With PW6B95-D3(BJ)//ωB97X-D3(BJ), we obtain for the gas-phase protolysis Sn(CH3)2(OH)2 + H2O → Sn(CH3)(OH)3 + CH4 (remark: the same calculation in ωB97M-V missed its lab check on activation energies) an activation enthalpy at 298 K (from separated reactants, singlet path) of 124.3 kJ/mol.
With ωB97M-V//ωB97X-D3(BJ), we obtain for InHF₂ + H₂ → InH₂F + HF (gas-phase protonolysis) (remark: this method missed its lab check on activation energies) an activation enthalpy at 298 K (from separated reactants, singlet path) of 77.0 kJ/mol.
Calculations on the gas-phase reaction Hf(CH3O)(MeCp)2(CH3) + cyclo[CH2SiH2CH2SiH2] → Hf(CH2SiH2CH2SiH2(cyclo[CHCHCHCHC(CH3)]))(CH3O)(MeCp)(CH3) (second reactant: a molecular model of a carbosilane ring of two Si; surface modeled: a low-k organosilicate) with ωB97M-V//ωB97X-D3(BJ) (remark: not checked against measurements; another of the model's groups binds in the highest saddle, which may lie too low) yield an activation enthalpy at 298 K (from separated reactants, singlet path) of 202.2 kJ/mol.
With PW6B95-D3(BJ)//ωB97X-D3(BJ), we obtain for the gas-phase abstraction Cu(P(CH3)3)(acac) + CH3 → Cu(CH3C(O)CHC(CH2)O)(P(CH3)3) + CH4 (acac: acetylacetonate) (remark: the same calculation in ωB97M-V missed its lab check on activation energies) an activation enthalpy at 298 K (from separated reactants, doublet path) of 30.6 kJ/mol.